DFT results

Calculations on an isolated HfO$_{2}$(011) slab of 5 cation layers cleaved from the bulk polar orthorhombic Pmn21 phase (indexed on a 3.4 × 5.1 × 3.8 Å cell, with 1 × (OH⁻ added on the positive face and H⁺ added on the negative face) per 43 Å² cell, faces named by its polarization as cut) with LDA on r2SCAN+rVV10 geometries (remark: not checked against measurements; the film left that phase as it relaxed, and what it became depends on the search; rough, as the bare film leaves this phase) yield an E$_{ads}$ per charge pair put on the faces of the bare film by taking up H$_{2}$O (negative if favourable) of -0.827 eV.